{"compound": "(100) surface of molybdenum, initially bare, with 10.1 chlorine atoms added per square nanometer", "system": "recoil ejection of Cl from the surface, PKA: outermost Cl with 2 Cl–Mo bonds to the surface, direction: outward normal, cell: 0.79 nm², temperature: 0 K", "method": "r2SCAN molecular dynamics", "remark": "not checked against measurements", "outward kinetic energy of escaped chlorine (estimated, 3.985 eV recoil) [eV]": 0.19, "outward kinetic energy of escaped chlorine (estimated, 5.71 eV recoil) [eV]": 1.83}